Calculated properties

According to HSE06, a substitutional vanadium impurity at the Zn site in zinc oxide (ZnO) (charge +1, spin 1, about C3v symmetry, nucleus: V with 4 O at 1.91 to 1.92 Å, part of the defect and with the most spin) (remark: transition-metal guests' couplings missed their lab check; the orbital term is left out, and may be large) has an A$_{iso}$(⁵¹V) of -114 MHz and a dipolar ⁵¹V hyperfine coupling T (A∥ = a$_{iso}$ + 2T) of 7.15 MHz.
According to PBEsol on HSE06 geometries, a substitutional vanadium impurity at the Mg site in magnesium oxide (MgO) (charge 0, spin 3/2, about Oh symmetry, nucleus: V with 6 O at 2.14 Å, part of the defect and with the most spin) (remark: transition-metal guests' couplings missed their lab check; the orbital term is left out, and may be large) has an A$_{iso}$(⁵¹V) of -116 MHz and a dipolar ⁵¹V hyperfine coupling T (A∥ = a$_{iso}$ + 2T) of 0.00 MHz.
At the HSE06 level, a defect pair of a substitutional Cl impurity at the C site and a substitutional vanadium impurity at the Si site in 4H-silicon carbide (4H polytype, charge +2, spin 1, on the quasi-cubic site of C and the quasi-cubic site of Si, about C3v symmetry, nucleus: V with 4 C at 1.98 to 2.41 Å and 1 Cl at 2.35 Å, part of the defect and with the most spin) (remark: transition-metal guests' couplings missed their lab check; the orbital term is left out, and may be large) shows an A$_{iso}$(⁵¹V) of -103 MHz and a dipolar ⁵¹V hyperfine coupling T (A∥ = a$_{iso}$ + 2T) of 41.2 MHz.